Calculations on amorphous Ni$_{72}$Al$_{18}$C$_{10}$ (a-Ni$_{72}$Al$_{18}$C$_{10}$) (melt-quenched, spin-polarised run started ferromagnetic) with PBEsol (remark: some light atoms bonded to each other; a learned potential made the glass) yield an approximate fraction of the projected DOS at the Fermi energy on Ni atoms of 97 %, an approximate fraction of the projected DOS at the Fermi energy on Al atoms of 1 % and an approximate fraction of the projected DOS at the Fermi energy on C atoms of 2 %.
With r2SCAN on r2SCAN+rVV10 geometries, we obtain for a Cl atom (bonded to Ti of the surface; one of 3 alike) of reacted GaCl3 (split into Ga (on Si) and 3 × Cl (on Ti)) on bare C54-phase TiSi$_{2}$(001) (at a coverage of 0.64/nm²) (remark: the thin slab distorts; the surface is metastable, as it has a lower form; other products may be lower) a Q$_{Bader}$ of Cl (ground state) of -0.67 e, a final-state Bader charge of Cl, including the core-hole charge of -0.04 e, a change in adsorbate Bader electron population from the ground state to the core-hole state (overestimates electron transfer) of 0.48 and a range of initial-state Cl 2p3/2 core-level shifts among like atoms (max − min) of 0.08 eV.
Calculations on the reaction Sc(SCH3)* + F* + CH3SH(g) → Sc(SCH3)2* + HF(g) at a top Sc atom (originally bonded to 5 F) on ScF3(100) at its fivefold site (1.62 nm² cell) with ωB97M-V//r2SCAN+rVV10 (remark: not checked against measurements; a state may be metastable; includes a rearrangement of the surface) yield a ligand uptake energy (negative = exothermic) of 0.82 eV.
Calculations on vacancy-mediated migration of vanadium in tungsten [Pm-3n, no. 223] (on the W sublattice, in a pair with one W vacancy) with PBEsol on r2SCAN geometries (remark: not checked against measurements) yield a migration energy along [100] of 2.63 eV, an E$_{m}$ (3D), upper bound of 2.77 eV, a highest saddle-point energy for solute jumps, relative to the most stable solute–vacancy pair of 2.30 eV and a solute–vacancy binding enthalpy at 0 K (positive when the pair is bound) of -0.09 eV.
Calculations on an interstitial H atom complexed with C on the O site in ferroelectric orthorhombic hafnia (charge 0, spin 1/2, on the O site with 3 Hf at a mean 2.10 Å, about C1 symmetry, nucleus: Hf with 6 O at 2.05 to 2.27 Å and 1 C at 2.27 Å, 2.27 Å from the atom with the most spin) with DD-PBE0 on HSE06 geometries (remark: this charge is never the stable one; the electron may be partly the host's own) yield an integrated spin magnetization in the atom's Voronoi volume of 0.037 electrons.
Calculations on an O atom (neighbours Ga at 1.87 Å (which has 4 O), Zn at 1.99 Å (4 O), Zn at 2.02 Å (4 O), Zn at 2.26 Å (3 O); 3.45 Å from the defect) at an O vacancy (charge 0; the missing O was bonded to 4 Zn; nearest metals Zn at 1.6 Å, Zn at 1.8 Å, Zn at 1.8 Å, Zn at 2.9 Å and Zn at 3.1 Å) in a-InGaZnO (In:Ga:Zn = 1:3:6) with r2SCAN (remark: not checked against measurements; a learned potential made the glass; with the core hole its sign may differ) yield an O 1s BE shift (initial state only) vs. mean O BE of the defect-free film of 0.17 eV and an initial-state O 1s core-level binding energy shift relative to the same atom in the defect-free structure of -0.26 eV.
Calculations on Ti(C$_{6}$H$_{6}$)$_{2}$(NH$_{3}$) on N/Ti-terminated TiN(100) with rev-vdW-DF2 (remark: this method missed its lab check) yield a formation energy relative to Ti(s), CH$_{4}$(g), NH$_{3}$(g) and H$_{2}$(g) of 11.64 eV.
Calculations on a single S atom adsorbed on Zn(0001) with PBEsol (remark: the same calculation in r2SCAN+rVV10 missed its lab check on barriers) yield a hopping barrier along the easiest diffusion direction of 0.351 eV.
Calculations on a Ga atom (bonded to 4 O at 1.85 to 1.91 Å) (the lower in coupling of 2 such) in amorphous In-Ga-Zn oxide (In:Ga:Zn = 1:2:1) (defect-free, quenched sample 5) with LAK on r2SCAN geometries (remark: such values missed their lab check; a learned potential made the glass) yield a ⁷¹Ga quadrupole coupling constant (C_Q) of 20.1 MHz.
With r2SCAN+rVV10, we obtain for the reaction H2(g) + CH3* → H* + CH4(g) (exchange with a surface group; the molecule's H atom bonds to the surface group's C atom, and the rest of the molecule stays on the surface) at a surface Ga atom on otherwise clean GaAs(111)A-(2×2) (with an H-terminated As neighbour, 1.66 nm² supercell) (remark: not checked against measurements) an activation barrier from the adsorbed state of 1.44 eV, an E$_{TS}$ relative to separated reactants of 1.38 eV, a reverse barrier from the adsorbed products of 1.86 eV and an overall activation energy, largest rise from any state to a later one, with desorption included of 1.44 eV.
Calculations on Pd on the Si site in beta-silicon nitride [P6$_{3}$/m, no. 176] (charge 0, spin 1, about C1 symmetry, nucleus: N with 2 Si at 1.71 to 1.72 Å and 1 Pd at 1.88 Å, 1.88 Å from the atom with the most spin) with r2SCAN on HSE06 geometries (remark: the ground state is unsure; in a test radical the isotropic part was over 25% off the all-electron value) yield an isotropic hyperfine parameter A$_{iso}$ of ¹⁴N of 10.8 MHz and a dipolar hyperfine coupling T of ¹⁴N (A∥ = A$_{iso}$ + 2T) of 6.17 MHz.
Calculations on amorphous tin zinc oxide (Sn:Zn = 1:1 in atomic ratio) with interstitial hydrogen (sample average) with DD-PBE0 (remark: a learned potential made the glass; not checked against measurements; some of its traps are shallow in r2SCAN, and may ionise in a larger cell) yield a depth of the thermodynamic transition level ε(+1/-1) below the CBM, using the most stable site for each charge of -0.24 eV.
With HISS, we obtain for O interstitial near the m-HfO$_{2}$(001)/a-SiO$_{2}$ interface (2.2 Å into the monoclinic HfO2 from interface 1, bonded to 2 Hf + 1 O at charge +2, bonded to 2 Hf + 1 Si at charge -2) (remark: one site in one model; the defect moves or rebonds away from this site; its depth differs with its charge; the same calculation in HSE06 missed its lab check) a thermodynamic transition level ε(+1/0) referenced to the valence band maximum of monoclinic HfO$_{2}$ of 2.53 eV.
With LAK ΔSCF on r2SCAN geometries, we obtain for a Zn atom (neighbours O at 1.92, 2.00 and 2.12 Å; H at 1.63 Å; nearest metal Ga at 2.93 Å; 1.64 Å from the defect) at an O vacancy with one H 3.8 Å away (charge -1; as H on metal; the missing O was bonded to 1 In, 1 Ga and 2 Zn; the metals nearest to the vacant site are Zn at 1.6 Å, In at 1.6 Å, Zn at 2.1 Å, Zn at 2.4 Å and Ga at 2.9 Å) in a-InGaZnO (In:Ga:Zn = 1:1:4) (remark: not checked against measurements; a learned potential made the glass; it may ionize in a larger cell; metals trap two of the electrons, and in HSE06 such forms are almost never as stable as charge +1; without the cell's charged background, about 0.2 eV higher per unit of positive charge) a Zn 2p binding energy relative to the average for zinc in the defect-free film of 0.62 eV.
With r2SCAN molecular dynamics, we obtain for the nitrogen recoil atom in gallium(III) nitride [P6$_{3}$mc, no. 186] (wurtzite lattice, 4 Ga nearest neighbours, simulation cell of 192 atoms at 0 K, initial velocity roughly 3° from directly away from one bonded neighbour, 68° from directly towards a bonded neighbour and at 107° to c, along a line passing 1.4 Å from the N atom 4.3 Å in front) (remark: not checked against measurements; from the kinematics of one head-on collision with a free atom) a kinematic threshold energy E$_{th}$ of incident H ions for any lasting lattice damage of 65.5 eV, a kinematic threshold energy E$_{th}$ of incident He ions for any lasting lattice damage of 23.7 eV, a kinematic threshold energy E$_{th}$ of incident B ions for any lasting lattice damage of 16.7 eV, a kinematic threshold energy E$_{th}$ of incident F ions for any lasting lattice damage of 16.8 eV, a kinematic threshold energy E$_{th}$ of incident Ar ions for any lasting lattice damage of 21.3 eV and a kinematic threshold energy E$_{th}$ of incident As ions for any lasting lattice damage of 30.9 eV.
Calculations on a Ru atom (bonded to 1 Si at 2.50 Å and 11 Ru at 2.61 to 2.76 Å; bonded to the added Si; 2.1 Å into the electrode from the electrode's outer plane) at Si on Ru's site (in the electrode's outer plane) in a stack of sandwich of non-crystalline SiO$_{2}$ between ruthenium (0001) slabs enriched in oxygen by 1.1 atoms per nm² with r2SCAN ΔSCF (remark: atoms' shifts narrowly missed their lab check; one small model of the interface) yield a Ru 3d binding energy shift with respect to the same atom without the defect of -0.22 eV.
With HSE06, we obtain for Ta on the Al site in aluminum nitride (defect charge 0, total spin 1, approximate point group C3v) a N↑ − N↓ summed over all Al atoms of 0.26 electrons, a N↑ − N↓ summed over all N atoms of 0.44 electrons and a N↑ − N↓ summed over all Ta atoms of 1.30 electrons.
Calculations on Si on the Ga site complexed with In on the Ga site in β-gallium(III) oxide [C2/m, no. 12] (defect charge +1, Ga_6c and Ga_4c sites, C1 point symmetry) with RPBE at r2SCAN's lattice yield an average Si–O bond length over 4 bonds to the defect Si of 1.654 Å.
Calculations on Mo3Al [Pm-3n] with r2SCAN (remark: not checked against measurements) yield a bulk ballistic G/A along [1-10] (T = 300 K) of 0.497 ×10¹⁵ S/m².
With r2SCAN+rVV10//rev-vdW-DF2, we obtain for the reaction Rh(C2H4)2(acac)* → Rh(C2H4)(acac)* + C2H4* on Rh(111) precovered with 11.4 Al per nm² (1.57 nm² cell, acac: acetylacetonate) (remark: the same calculation in rev-vdW-DF2 missed its lab check on clean surfaces' barriers; the layer has a lower arrangement that the search missed; the barrier may be far too high, as the path may not begin at the reactant's lowest pose; the surface itself rearranges; the energy of spin polarization is rev-vdW-DF2's; the search may have missed a lower arrangement of the layer; the slab's lower magnetic state isn't used; the clean surface's value is doubtful; it binds differently on the clean surface) a transition-state destabilization relative to the clean surface, both energies referenced to the gas (positive = less stable) of -1.40 eV.
Calculations on NH$_{2}$O⁻-mediated Ge–Si bond scission in the SiGe model cluster GeH$_{2}$(OH)-SiH$_{3}$ in water (3 additional explicit water molecules, 1 M etchant, associative mechanism) with ωB97M-V/SMD//B3LYP-D4 (remark: this method missed its lab check) yield a Gibbs energy ΔG of the post-reactive complex relative to the reactants at infinite separation (25 °C) of -13.1 kJ/mol.
With r2SCAN, we obtain for an interstitial H atom complexed with Mg on the Ga site in gallium(III) phosphide (charge 0, Cs symmetry, local vibrational mode: the 2nd highest of 6, a bend or wag of H across its bond to P) (remark: the cell may be too small; less sure, as it changed much with one k-point) a wave number within the harmonic approximation of 609 1/cm, a harmonic wavenumber with deuterium substituted for the hydrogen atom of the defect of 474 1/cm and a vibrational frequency in the harmonic approximation with magnesium-26 rather than magnesium-24 in the defect center of 608 1/cm.
Calculations on interstitial Zn near the interface of amorphous Al2O3 on amorphous InGaZn4O7 (6.9 Å into the amorphous InGaZn4O7 from interface 2, bonded to 4 O at charge +2) with HSE06 (remark: one site in one model; the defect moves or rebonds away from this site) yield a net spin magnetic moment in charge state +2 of 0.00 μ_B, a length of the shortest bond formed by the Zn atom, with O, charge state +2 of 1.873 Å and a net atomic charge on the Zn atom from IAO population analysis, charge state +2 of 1.49 e.
Calculations on Mg on Si's site next to Sn on Si's site in α-quartz SiO2 [P3221] (in its lowest form at each charge) with HSE06 (remark: not checked against measurements) yield a variation in defect formation energy with Fermi level at the top of the valence band, charge state -2, isotropic volume change of -1.5% of 84 meV, a variation in defect formation energy with Fermi level at the top of the valence band, charge state -2, isotropic volume change of +1.5% of -84 meV, a change in defect formation energy at -2% biaxial strain in the (001) plane for charge state -2, with the Fermi level at the VBM of 258 meV, a change in defect formation energy at +2% biaxial strain in the (001) plane for charge state -2, with the Fermi level at the VBM of -292 meV, an E$_{form}$(ε = -1%) − E$_{form}$(ε = 0), uniaxial σ ∥ [100], q = -2, E$_{F}$ = E$_{V}$, lowest-energy orientation of 45 meV and an E$_{form}$(ε = +1%) − E$_{form}$(ε = 0), uniaxial σ ∥ [100], q = -2, E$_{F}$ = E$_{V}$, lowest-energy orientation of -122 meV.
With r2SCAN, we obtain for an In atom (bonded to 6 O; 3.47 Å from the defect) at interstitial H (charge -1; as H on metal; nearest metals Zn at 1.6 Å, In at 1.9 Å, In at 3.0 Å, In at 3.4 Å and In at 3.5 Å) in a-InGaZnO (In:Ga:Zn = 3:1:1) (remark: such values missed their lab check, which had only other elements; a learned potential made the glass; usually not the lowest form at this charge) a ¹¹⁵In quadrupolar coupling constant C_Q of -140 MHz and an electric field gradient asymmetry parameter of 0.48.
With DD-PBE0 on HSE06 geometries, we obtain for Si on the Al site complexed with N on the O site in corundum (aluminum oxide) (charge -1, spin 1/2, about C1 symmetry, nucleus: Si with 1 N at 1.68 Å and 2 O at 1.76 to 1.77 Å, part of the defect and with the most spin) (remark: this charge is never the stable one; the isotropic part lacks core polarization) an isotropic HFCC of ²⁹Si of -2098 MHz and a ²⁹Si anisotropic hyperfine parameter b (with A∥ = a + 2b) of -59.9 MHz.
With r2SCAN with semicore states, we obtain for an O atom (bonded to 1 Ga and 2 Zn at 1.82 to 1.92 Å) in a-InGaZnO (In:Ga:Zn = 2:1:3) (sample 7, generated by quenching, no defect introduced) (remark: such values missed their lab check; a learned potential made the glass) a ¹⁷O NMR quadrupolar coupling parameter C_Q of -3.16 MHz.
With r2SCAN ΔSCF on r2SCAN+rVV10 geometries, we obtain for a surface Zr atom (bonded to 7 O, and to O of the adsorbate; 1.4 Å below the adsorbate-free surface's top heavy atom) beside reacted SiMe3(OMe) (split into C3H9Si (on O) and CH3O (on Zr)) on bare monoclinic ZrO2(-111) (coverage 0.75 per nm²) (remark: its lab check passed, but had no case like this; its calibration, in a metal, may not carry over; other products may be lower; less sure for a transition metal in a compound) a BE(Zr 3d5/2) relative to E$_{vac}$ of the surface prior to adsorption (single-line experimental calibration) of 186.44 eV.
Calculations on (Zn, Ta) co-doped SrZrO$_{3}$ perovskite (1 Zn and 2 Ta on Zr sites per 8 f.u.) (lowest-energy arrangement found, stress-free, space group P-1, pseudocubic axes with a ≤ b ≤ c, single domain at 0 K, clamped strain) with r2SCAN+rVV10 with PBEsol's Born charges and ε∞ (remark: this method missed its lab check) yield a minimum principal static relative permittivity of 33.8, an intermediate principal static relative permittivity of 35.7 and a static relative permittivity ε$_{r}$ (maximum principal value) of 46.8.
With r2SCAN on PBEsol geometries, we obtain for randomly distributed Zr_Al substitutional defects in copper dialuminide [I4/mcm, no. 140] (c = 11.9/100 per lattice site, or 18% relative to Al sites only) (remark: many defects may have changed form on relaxing) an approximate relative contribution of copper to the PDOS at E$_{F}$ of 38 %, an approximate relative contribution of aluminum to the PDOS at E$_{F}$ of 20 % and an approximate relative contribution of zirconium to the PDOS at E$_{F}$ of 41 %.
Calculations on beryllium [P6$_{3}$/mmc, no. 194] ([0001] tensile deformation with full transverse and shear relaxation) with r2SCAN yield a lateral strain in the [2-1-10] direction at 15% elongation of -1.2 %, a lateral strain in the [2-1-10] direction at 17.5% elongation of -1.6 %, a lateral strain in the [2-1-10] direction at 20% elongation of -1.9 %, a lateral strain in the [2-1-10] direction at 22.5% elongation of -2.1 % and a lateral strain in the [2-1-10] direction at 25% elongation of -2.3 %.
With B3LYP-D4/C-PCM, we obtain for the second intermediate (INT2) in Si-N bond cleavage by HF$_{2}$⁻(aq) in silicon nitride represented by the cluster Si(NH$_{2}$)$_{2}$(OH)-NHSiH$_{3}$ (no further explicit waters, etchant at 1 mol/L, associative path; at this point: adduct) a d(Si–N) for the bond to the leaving group of 2.127 Å, a Si–F distance to the incoming group of 1.710 Å and an angle subtended at the central atom by the added group and the leaving group of 177 degrees.